DFT results

Within r²SCAN+rVV10, the (100) surface of Ag2InGaTe4 (I-4) (remark: perhaps lowered by a distortion) is found to have a surface energy of 0.60 J/m2.